formula	case	method	remark	result
free-standing single layer of 2H-MoS$_2$ with one Mo atom removed	-	HSE06 hybrid DFT	a charge is only barely stable	highest stable charge 1 e; lowest stable charge -2 e
β-Si3N4(0001) with 6.0 NH2 and 6.0 NH per nm²	N atom (in F5H5HfN3W; bonded to 3 H and Hf; donating an H bond to F, donating an H bond to N) of the adsorbed product of the step Hf-N-H* + WF6 → Hf-N-WF5* + HF (earlier: HfCl4 binds at N-H and loses Cl as HCl, then NH3 replaces the grafted group's Cl with NH2, releasing HCl (three times)), coverage 0.67 per nm²	r2SCAN ΔSCF on r2SCAN+rVV10 geometries	not checked against measurements; the product may have lower forms	core-level N 1s binding-energy shift (relative to N bonded to 3 H in gaseous NH3) -1.57 eV; initial-state part of the N 1s shift (relative to N bonded to 3 H in gaseous NH3) 0.41 eV; final-state (screening) part of the N 1s shift (relative to N bonded to 3 H in gaseous NH3) -1.98 eV
B–Ne pair (neutral atoms, isolated)	lowest-energy electronic solution found, head-on encounter, energy as E$_{CM}$	scalar-relativistic Hartree-Fock	not checked against measurements	distance of closest approach (at 1 eV) 1.844 Å; distance of closest approach (at 3 eV) 1.395 Å; distance of closest approach (at 10 eV) 1.016 Å; distance of closest approach (at 30 eV) 0.790 Å; distance of closest approach (at 100 eV) 0.578 Å; distance of closest approach (at 300 eV) 0.4017 Å
gallium mononitride	Al substituting for Ga paired with a native N interstitial ($\mathrm{Al_{Ga}}$–$\mathrm{N_{i}}$), charge +2, spin 1/2, about C1 symmetry, nucleus: N with 4 Ga at 1.88 to 1.95 Å, 3.84 Å from the atom with the most spin	PBEsol on HSE06 geometries	-	isotropic ¹⁴N hyperfine coupling a 6.25 MHz; axial ¹⁴N hyperfine coupling b (A∥ = a + 2b) 1.87 MHz; quadrupole coupling eQVzz/h of ¹⁴N 0.61 MHz; net spin on the atom (in its Voronoi cell) 0.035 electrons
gas-phase reaction GeCl3(OtBu) → GeCl2(OtBu) + Cl	-	a collision-limit estimate on PBE0-D3(BJ)	not checked against measurements	log10 of an upper bound on the high-pressure rate constant in s⁻¹ (200 °C) -23.5; log10 of an upper bound on the high-pressure rate constant in s⁻¹ (300 °C) -16.4; log10 of an upper bound on the high-pressure rate constant in s⁻¹ (400 °C) -11.4
Mo(PF3)6 adsorbed on Mo/N-terminated β-Mo2N(001)	-	rev-vdW-DF2	this method missed its lab check	adsorption energy (negative if bound) -0.58 eV; formation energy (against Mo(s), HF(g), PH3(g) and H2(g)) -12.04 eV
gaseous PdI2	name: palladium diiodide	ωB97M-V without VV10//ωB97X-D3(BJ)	not checked against measurements	mean static electronic polarizability 15.4 Å³
bond scission of adsorbed SiCl$_2$N(CH$_3$)$_2$ that gives N(CH$_3$)$_2$* and SiCl$_2$* on the Si-terminated (110) surface of Mo$_3$Si	-	r2SCAN+rVV10//rev-vdW-DF2	the same calculation in rev-vdW-DF2 missed its lab check	activation barrier from the adsorbed reactant 0.66 eV